Computed values

SiGe [R-3m, No. 166], (0001) surface plane, slab thickness 6.4 Å, H-passivated by WC => ionization energy 4.71 eV
3R-molybdenum diselenide, sheet, 1L nanosheet by HSE06@PBE => ionization energy 5.41 eV